First-principles data

1. tetragonal Zr2MnIr2NiAl2 (P-4m2), substitutional Mo impurity at the Zr site (Mo_{Zr}), 1 in 8: hybrid DFT (HSE06) density of states within about 0.4 eV of the Fermi level 0.257 states/eV per atom
2. monoclinic La2Pd6BSn (C2/m): DFT-PBEsol density of states within about 0.4 eV of the Fermi level 0.469 states/eV per atom
3. tetragonal CoRu3Ni2Ga6 (I4mm): TM density of states within about 0.4 eV of the Fermi level 0.455 states/eV per atom
4. tetragonal Ti2IrSi2 (P4/mbm), substitutional Co impurity at the Ir site (Co_{Ir}), 1 in 8: GAM density of states within about 0.4 eV of the Fermi level 0.555 states/eV per atom
5. cubic MgIrNiGa (F-43m), substitutional Ca impurity at the Mg site (Ca_{Mg}), 25% Ca: MS0 density of states within about 0.4 eV of the Fermi level 0.408 states/eV per atom
6. Pt4In (C2/c), Zn substituting for In, 1 in 6: DFT-PBEsol (remark: doubtful: it relaxed to a cell whose proportions differ from the given one's by over 8%) density of states within about 0.4 eV of the Fermi level 0.637 states/eV per atom
7. Y3PAs2 (C2/m): DFT-PBEsol density of states within about 0.4 eV of the Fermi level 0.135 states/eV per atom
8. triclinic Zr2Ti2Se5Te3 (P1), neutral Zr monovacancy (V_{Zr}) (next to 4 Se and 2 Te), 36-atom cell: DFT (LDA) density of states within about 0.4 eV of the Fermi level 0.378 states/eV per atom